{"compound": "IrGe", "space_group": "Pnma", "system": "r2SCAN structure, axes b < a < c", "method": "r²SCAN", "areal ballistic conductance for transport normal to the (001) plane [×10¹⁵ S/m²]": 0.657, "areal ballistic conductance for transport normal to the (100) plane [×10¹⁵ S/m²]": 0.509, "areal ballistic conductance for transport normal to the (010) plane [×10¹⁵ S/m²]": 0.804, "areal ballistic conductance for transport normal to the (110) plane [×10¹⁵ S/m²]": 0.757, "areal ballistic conductance for transport normal to the (101) plane [×10¹⁵ S/m²]": 0.544, "areal ballistic conductance for transport normal to the (011) plane [×10¹⁵ S/m²]": 0.804}
{"compound": "monoclinic hafnium oxide", "space_group": "P2₁/c, monoclinic", "system": "Si-for-Hf substitution, neutral, Si relaxed off-center, defect concentration 1 × 10²⁰ cm⁻³, directionally averaged", "method": "PBEsol (partly with r2SCAN force constants) + T-matrix and Boltzmann transport", "remark": "the same calculation in r2SCAN missed its lab check; the host's anharmonic force constants fit less well than usual; rough, as an atom is too loosely held to be harmonic", "loss of lattice thermal conductivity (LTC) at 300 K [%]": 43, "Δ(1/κ) at 300 K [m K/kW]": 58}
{"compound": "amorphous InGaZnO₄ with a low mass density of 5.53 g cm⁻³", "system": "O atom (bonded to 1 In and 2 Ga; 2.97 Å from the defect) at an O vacancy holding one H (charge -1; as H on metal; the missing O was bonded to 1 Ga and 2 Zn; nearest metals Ga at 1.8 Å, Zn at 2.1 Å, Zn at 2.6 Å, In at 2.9 Å and Ga at 3.1 Å)", "method": "HSE06 on r2SCAN geometries", "remark": "such values missed their lab check; a learned potential made the glass; the structure isn't a minimum in HSE06; it may ionize in a larger cell; metals trap two of the electrons, and in HSE06 such forms are almost never as stable as charge +1; includes a lasting rearrangement of the glass", "nuclear quadrupole coupling constant C_Q of ¹⁷O [MHz]": 6.19}
{"compound": "CH₃N(CH₂)NH₂(a) → CH₃NCH₂(a) + NH₂(a) on the molybdenum (110) surface", "method": "harmonic transition-state theory on optB88-vdW//rev-vdW-DF2", "remark": "the same calculation in rev-vdW-DF2 missed its lab check on barriers", "200 °C forward rate constant, log10(k/s⁻¹)": 10.8, "300 °C forward rate constant, log10(k/s⁻¹)": 11.3, "400 °C forward rate constant, log10(k/s⁻¹)": 11.6, "log10 of the reverse rate constant in s⁻¹ at 300 °C, per site at unit coverages": -10.7}
{"compound": "cubic scandium oxide", "system": "scandium–oxygen divacancy, charge -1, on the Sc site with 6 O at 2.08 to 2.16 Å, atom: O with 3 Sc at 1.97 to 2.04 Å, 2.4 Å from the defect", "method": "r²SCAN", "ground-state q_Bader(O) [e]": -1.30, "change in O Bader charge relative to the perfect crystal [e]": 0.08}
{"compound": "the gas-phase ligand exchange SiF4 + AlH(CH3)2 → SiHF3 + Al(CH3)2F", "method": "ωB97M-V//ωB97X-D3(BJ)", "remark": "not checked against measurements", "Δ_rH(298 K) [kJ mol⁻¹]": -52.8, "Gibbs free energy of reaction at 100 °C and 1 bar [kJ mol⁻¹]": -59.4, "Gibbs free energy of reaction at 200 °C and 1 bar [kJ mol⁻¹]": -61.0, "Gibbs free energy of reaction at 300 °C and 1 bar [kJ mol⁻¹]": -62.5, "Gibbs free energy of reaction at 400 °C and 1 bar [kJ mol⁻¹]": -64.1}
{"compound": "adsorption structure of CHF₃ on dehydrated a-SiO₂ bearing 1.4 free OH nm⁻² and strained, surface-exposed silicon atoms", "system": "associative (non-dissociative) adsorption at 0.69 nm⁻²", "method": "r2SCAN+rVV10", "remark": "one small patch, and a learned potential made the glass; the surface is metastable, as it has a lower form", "shortest O-H···F hydrogen bond length, from surface H to acceptor F [angstrom]": 2.01, "largest change in C-F bond length on adsorption [angstrom]": 0.017, "largest change in C-H bond length on adsorption [angstrom]": -0.001}
{"compound": "NH₂/NH-terminated amorphous Si₃N₄ (4.3 NH₂/nm², 4.3 NH/nm²)", "system": "bis(2,4-dimethylpentadienyl)ruthenium adsorbed, supercell area of 1.16 nm²", "method": "HSE06-D3(BJ)//r2SCAN+rVV10", "remark": "not checked against measurements; one patch of a glass that a learned potential made; the slab has a lower form", "ΔE_ads for the molecularly adsorbed state (negative = stable) [eV]": -1.01}
{"compound": "ruthenium (Ru)", "space_group": "P6₃/mmc, hexagonal", "system": "Re substituting for Ru at the unstable stacking fault for 1/3[1-100] slip on (0001)", "method": "RPBE on r2SCAN geometries", "remark": "not checked against measurements; the reference site may not be converged", "ΔE_seg (site adjacent to the fault plane, nearest position, negative = segregation favored) [eV]": 0.056, "segregation energy at the lowest-energy site near the fault (negative = bound) [eV]": -0.045}
{"compound": "NaBa₂O", "space_group": "Cmme, orthorhombic", "system": "r2SCAN-relaxed structure, a < c < b", "method": "HSE06 + Boltzmann transport with a constant mean free path", "remark": "the same calculation in r2SCAN missed its lab check; without dispersion, so weakly bound layers or chains may lie too far apart", "apparent Hall density at T = 295 K based on the magnitude of the average R_H [×10²² cm⁻³]": 4.04, "Hall mobility per nm of mean free path at 295 K [cm² V⁻¹ s⁻¹]": 0.395}
{"compound": "the gas-phase oxidative addition Ir(CH2CHCH2)(CO)3 + HCl → IrH(CH2CHCH2)Cl(CO)3", "method": "ωB97X-D3(BJ)", "remark": "the path may end in a higher isomer of the product", "separation in the product of the chlorine and hydrogen atoms whose bond was cleaved [angstrom]": 4.02, "Cl-H Mayer BO (cleaved bond, product)": 0.10, "distance between the newly bonded Ir and Cl atoms in the product [angstrom]": 2.43, "Ir-Cl Mayer BO (bond formed, product)": 0.63, "distance between the newly bonded Ir and H atoms in the product [angstrom]": 1.59, "Ir-H Mayer BO (bond formed, product)": 0.79}
{"compound": "CF₂O on Ir(111)", "method": "r2SCAN+rVV10//rev-vdW-DF2", "remark": "the same calculation in rev-vdW-DF2 missed its lab check", "adsorption energy, with more negative values meaning stronger binding [eV]": -0.77, "formation energy (gas-phase reference states: H₂O, CH₄, HF, H₂) [eV]": 2.23}
{"compound": "diamond cubic Si", "space_group": "Fd-3m", "system": "Cd on Si's site, charge +1, spin 3/2, about Td symmetry, nucleus: Si with 4 Si at 2.33 to 2.36 Å, 3.89 Å from the atom with the most spin, mean of 12 alike", "method": "HSE06", "remark": "the isotropic part lacks core polarization", "weakest principal silicon-29 hyperfine coupling [MHz]": -1.38, "middle principal silicon-29 HFC value by magnitude [MHz]": 2.24, "largest-magnitude principal value of the ²⁹Si hyperfine tensor [MHz]": 2.28}
{"compound": "vacuum-separated ZrO₂ (111) slab containing 2 cation layers and constructed from the monoclinic structure (space group P21/c)", "system": "4 H₂O(ads) per side per cell, cell area 49 Å²", "method": "r2SCAN+rVV10", "remark": "not checked against measurements", "mean bond distance from surface O to its 3 nearest-neighbor cations [angstrom]": 2.12, "average net atomic charge (Bader) of surface oxygen with 3 cation neighbors [e]": -1.31, "mean bond distance from surface O to its 4 nearest-neighbor cations [angstrom]": 2.19, "average net atomic charge (Bader) of surface oxygen with 4 cation neighbors [e]": -1.35, "mean d(M–OH) for surface OH bonded to 1 cation [angstrom]": 2.13, "avg. OH Bader charge (at the surface, bound to 1 cation) [e]": -0.70}
{"compound": "pristine (100) surface of TiN", "system": "reaction [C6H13S]* + MoCl5 → Cl* + [C6H13S]MoCl4 at a full inhibitor layer of hexanethiol (bound by HexSH → C6H13S* + ½ H2; 5.6 per nm²), less one molecule per cell,, supercell area of 1.78 nm²", "method": "optB88-vdW//r2SCAN+rVV10", "remark": "not checked against measurements; from a constrained structure, not a true saddle; the products lie above the transition state", "transition-state energy referenced to the reactants at infinite separation [eV]": -0.45}
{"compound": "homonuclear pair of neutral silver atoms in isolation", "system": "lowest-energy state found, with respect to the isolated atoms", "method": "scalar-relativistic Hartree-Fock", "remark": "not checked against measurements", "interatomic potential energy U(r) at r = 2.4 Å [eV]": -0.146}
{"compound": "the reaction AlCl3I* → AlCl2I* + Cl* on Al-terminated γ-TiAl(110)", "method": "rev-vdW-DF2", "remark": "this method puts whole depositions too far uphill", "ΔE_rxn (species adsorbed separately) [eV]": -0.52}
{"compound": "a free-standing (101) film of 8 cation layers cut from polar orthorhombic (Pca21) Hf0.5Zr0.5O2", "system": "polar axis c, Hf and Zr in alternate planes, with 1 × (O replaced by N on the positive face and H⁺ added on the negative face) per 37 Å² cell", "method": "r2SCAN+rVV10", "remark": "not checked against measurements", "cation-plane spacing d(1–2), numbered inwards from the face at the positive end of the polarisation [angstrom]": 1.671, "cation-plane spacing d(2–3), numbered inwards from the face at the positive end of the polarisation [angstrom]": 1.857, "cation-plane spacing d(3–4), numbered inwards from the face at the positive end of the polarisation [angstrom]": 1.823, "cation-plane spacing d(4–5), numbered inwards from the face at the positive end of the polarisation [angstrom]": 1.818, "cation-plane spacing d(5–6), numbered inwards from the face at the positive end of the polarisation [angstrom]": 1.792, "cation-plane spacing d(6–7), numbered inwards from the face at the positive end of the polarisation [angstrom]": 1.906}
{"compound": "reactant complex of the gas-phase oxidative addition Ru(acac)2(CO) + NH3 → RuH(acac)2(NH2)(CO)", "system": "singlet; acac: acetylacetonate", "method": "ωB97X-D3(BJ)", "r_N–H (bond cleaved in the reaction) [angstrom]": 1.02, "N-H Mayer bond order (bond broken by the reaction)": 0.96, "Ru–N distance (bond formed in the reaction) [angstrom]": 2.12, "MBO of the Ru–N bond that forms in the reaction": 0.51, "Ru–H distance (bond formed in the reaction) [angstrom]": 2.59, "MBO of the Ru–H bond that forms in the reaction": 0.03}
{"compound": "gas-phase reaction cyclo[CH(CH3)CH2CH2CH2CH2] → cyclo[CH2CH2CH2CH2CH] + CH3", "method": "ωB97M-V//PBE0-D3(BJ)", "Δ_rH(298 K) [kJ mol⁻¹]": 360.3}
{"compound": "BN", "space_group": "F-43m", "system": "Cu on B's site, with the pure elements as reservoirs", "method": "r2SCAN with HSE06 band edges", "remark": "not converged with the cell's size; not checked against measurements", "formation energy with the Fermi level at midgap [eV]": 7.84, "stable charge state q at midgap E_F [e]": -1}
{"compound": "half-reaction [Pd(OH)₃(H₂O)₃]⁺(aq) + 2 e⁻ → [Pd(OH)₃(H₂O)]⁻(aq) + 2 H₂O", "method": "r2SCAN-D4/SMD//B3LYP-D4 with no outer waters and a literature proton hydration energy", "remark": "the same calculation in ωB97M-V/SMD missed its lab check; the method's mean absolute error on like measurements is 0.26 V", "standard-state reduction potential referenced to SHE [V]": 0.78}
{"compound": "GSFE-curve midpoint (u/b = 0.5, b = 1/6[11-2]) on (111) in random fcc Al₀.₉₁₇Li₀.₀₈₃", "system": "in the absence of segregation", "method": "r²SCAN", "remark": "not checked against measurements", "E_GSF [mJ/m²]": 189}
{"compound": "ZrO2/SiO2 on Si(001)", "system": "Zr atom (bonded to 7 O at 1.96 to 2.41 Å; 0.3 Å into the amorphous SiO2 from the SiO2/ZrO2 interface nearest the channel's lower face) in a stack", "method": "PBEsol ΔSCF on HSE06 geometries", "remark": "atoms' shifts narrowly missed their lab check; one small model of the interface; a final state kept from drawing electrons into an empty level; includes this model's interface dipole", "Zr 3d core-electron binding energy shift (ΔCEBE), with the a-ZrO₂ interior average set to zero [eV]": 0.14, "initial-state shift ΔE_B of the Zr 3d level relative to its mean in the interior of the amorphous ZrO₂ [eV]": -0.06, "screening contribution to the Zr 3d binding energy shift relative to the average in the amorphous ZrO₂ interior [eV]": 0.20}
{"compound": "reaction Rh(acac)(cod)* → Rh(CH3C(O)CHC(CH2)O)(cod)* + H* on Rh(111) precovered with 5.7 NH per nm²", "system": "1.57 nm² cell, acac: acetylacetonate, cod: 1,5-cyclooctadiene", "method": "rev-vdW-DF2", "remark": "this method missed its lab check on clean surfaces' barriers; it binds differently on the clean surface", "transition-state energy relative to that on the clean surface, both referenced to the gas phase [eV]": 2.27}
{"compound": "ZrI₄ adsorbed on the hydroxylated α-Al₂O₃ (0001) surface (15.3 bridging OH nm⁻²)", "system": "associative (non-dissociative) adsorption at 0.73 nm⁻²", "method": "HSE06-D3//r2SCAN+rVV10", "remark": "not checked against measurements", "E_ad (negative values indicate attraction to the surface) [eV]": -3.44}
{"compound": "the gas-phase reaction GaH2(NMe2) → GaH3 + MeN=CH2", "method": "r2SCAN-D4//PBE0-D3(BJ)", "remark": "not checked against measurements; the saddle lies below the separated products", "enthalpy of activation, ΔH‡, at T = 298 K for one step [kJ mol⁻¹]": 146.8}
{"compound": "amorphous hydrogenated carbon (a-C:H) containing 36 at.% hydrogen (C₉₆H₅₄ model)", "system": "reaction C=C + HF → C(F)-CH of one molecule with one C=C bond, at one 1.32 Å bond picked as typical, with the attacked C bonded to 3 C, and the double bond's other C to 3 C at angles of 116° and 126° to the bond", "method": "PBE0-D3(BJ) on r2SCAN+rVV10 geometries", "remark": "barely checked against measurements; the glass is a bond-switching model; probably about 0.2 eV too low, to judge by coupled cluster on molecules", "barrier height ΔE‡ relative to the infinitely separated molecule and glass [eV]": 2.01, "activation barrier ΔE‡ referenced to the molecule's most stable precursor state at the bond [eV]": 2.47}
{"compound": "CH on Al/Sc-terminated Al₃Sc(111) in the presence of preadsorbed nitrogen (13.8 × 10¹⁴ atoms/cm²)", "system": "A = 1.16 nm²", "method": "r2SCAN+rVV10//rev-vdW-DF2", "remark": "the same calculation in rev-vdW-DF2 missed its lab check on clean surfaces; the surface itself rearranges; the layer rearranges into a higher form than its reference, and a lower one may exist; an adsorbed state may be short-lived; the layer has a lower arrangement that the search missed; the layer is metastable", "reaction energy of formation from gaseous CH₄ and gaseous H₂ [eV]": 1.01, "change in adsorption energy relative to the clean surface (positive = weaker binding) [eV]": -0.31}
{"compound": "otherwise H-covered Ge(001)-2×1 with its in-plane lattice constant strained by +1.5%", "system": "reaction Cl* + H* → HCl(g) (recombinative desorption; both atoms leave one Ge atom) with both atoms from the first of two neighbouring top atoms that aren't dimerised (GeH-Cl and GeH-H), surface supercell of 2.64 nm²", "method": "r2SCAN+rVV10", "ZPE correction to the barrier [eV]": -0.10, "zero-point vibrational contribution to the energy of reaction to the separated products [eV]": -0.06}
{"compound": "Sc-doped rutile TiO₂ with 2 Sc replacing Ti and 1 O vacancy per 8 formula units", "system": "stress-free Imm2 phase, lowest-energy configuration sampled", "method": "r2SCAN+rVV10", "remark": "not checked against measurements", "proportion of the valence band edge derived from oxygen states": 0.99, "titanium character of the conduction-band-edge states": 0.90, "oxygen character of the conduction-band-edge states": 0.08}
{"compound": "C dangling bond back-bonded to three Si atoms near the SiO₂/4H-SiC(11-20) interface", "system": "0.9 Å into the 4H-SiC from interface 1, Fermi level at the VBM of 4H-SiC, against H2 molecules", "method": "HISS", "remark": "one site in one model; not checked against measurements", "formation energy relative to the H-passivated site (q = +1) [eV]": 2.32, "formation energy relative to the H-passivated site (q = 0) [eV]": 2.23, "formation energy relative to the H-passivated site (q = -1) [eV]": 4.56}